DFT results

trigonal RbHf6N7 (space group P3m1, no. 156); DFT (r2SCAN); shear elastic modulus 123 GPa; Young's modulus E 304 GPa
triclinic Zr3TeO8 (space group P-1, no. 2); DFT (r2SCAN); bulk modulus B0 134 GPa
orthorhombic CaZnS2 (space group Pna21, no. 33); DFT (r2SCAN); bulk modulus B0 53 GPa
monoclinic FeGa7(BAs4O16)(AsO4)5 (space group C2, no. 5); r2SCAN+U; mass density 4.13 g/cc; energy relative to competing phases 15 meV per atom